First-principles data

r2SCAN gives Y10HfN12 (space group I4mm) a computed bandgap of 0.0 eV. HSE06 gives NaLu2CuSe4 (space group R3m) a computed bandgap of 1.9 eV. r2SCAN predicts that Ta3Co2Au3 (space group P4/mmm) has a computed bandgap of 0.0 eV. GW (G₀W₀@r²SCAN) predicts that apatite-type Ca5(PO4)3Br (start: r²SCAN) has a computed bandgap of 7.7 eV. HSE06+D3 gives SiAsS (space group Pnna) a computed bandgap of 2.8 eV. HSE06 predicts that Nb2MoO6(SO4)2 (space group P-1) has a computed bandgap of 3.4 eV. HSE06 gives ordered Ba0.75Sr0.25O2 (space group P2/c) a computed bandgap of 4.0 eV. r²SCANh gives Li7BiTe2 (space group I4/mmm) a computed bandgap of 1.7 eV.